DFT results

Within r2SCAN, a zirconium dopant on an indium site (Zr_In) (11-fold site) in In3 Ni2 (P-3m1, No. 164) (1 in every 27 substituted) (remark: doubtful) is found to have a substitutional energy of -0.27 eV. Within r2SCAN+rVV10, a copper dopant on an aluminum site (Cu_Al) in CsCl-type PdAl (1 in every 16 substituted) (remark: doubtful) is found to have a substitutional energy of 0.83 eV. Within r2SCAN+SOC, Cl substituting for Te in Y2TeSe (P4mm) (1 in 8) (remark: doubtful: it includes the strain energy of another functional's geometry) is found to have a substitutional energy of -0.05 eV. Within MACE-MPA-0 (machine-learned potential), Ge substituting for Sn in Au7AgSn2Sb2 (C2/m) (1 in 8) is found to have a substitutional energy of 0.31 eV.